Calculated properties

Within EAM (force field), intermetallic CoPdNi$_3$ (space group R3m) is found to have a lowest Γ-point phonon frequency excluding acoustic modes (imaginary reported as negative) of 63.77 cm⁻¹.

intermetallic Mg$_4$Pt$_2$PdAu (10-10) (space group R-3m) (t$_{film}$ = 3.9 Å) was studied in DFT-r2SCAN (remark: doubtful), where its density of states N(E) averaged over approximately E$_F$ ± 0.2 eV equals 0.327 states/eV per atom.

A (100) film of intermetallic CuZn$_2$Al (thickness ≈ 9 Å, indices referred to the ordered cell) was studied in DFT-HSE06, where its calculated bandgap energy equals 0.00 eV.

When Hf2Si (I4/mcm) is measured, a = 6.48, c = 5.21 Å (tetragonal). hafnium silicide (Hf$_2$Si) (space group I4/mcm) was studied in DFT-r2SCAN, where its a equals 6.555 Å and its unit cell dimension c equals 5.175 Å.

A sheet of Hf$_3$Ta$_2$S$_2$Se$_8$ (space group Cm) (2-layer stack) was studied in SG4, where its density of states N(E) averaged over approximately E$_F$ ± 0.2 eV equals 0.365 states/eV per atom.

Within DFT-r2SCAN, a neutral Mn monovacancy (site 1 of 2) in YMnGeO$_5$ (space group P-1) (periodic cell with 32 atoms) is found to have a calculated largest energy gap near the Fermi level of 0.929 eV and a calculated E$_{LUMO}$ − E$_{HOMO}$ of 0.929 eV.

Within DFT-HSE06, a neutral S vacancy (site 3 of 8) in Cd3ZnS4 (space group Pm) (32-atom cell) is found to have a calculated largest energy gap near the Fermi level of 1.849 eV and a calculated E$_{LUMO}$ − E$_{HOMO}$ of 1.849 eV.

Hg replacing Zn (site 4 of 4) in magnesium cadmium zinc telluride (MgCdZn$_4$Te$_6$) (space group P3m1) (1 out of 12) was studied in N12, where its calculated largest energy gap near the Fermi level equals 0.889 eV and its calculated E$_{LUMO}$ − E$_{HOMO}$ equals 0.889 eV.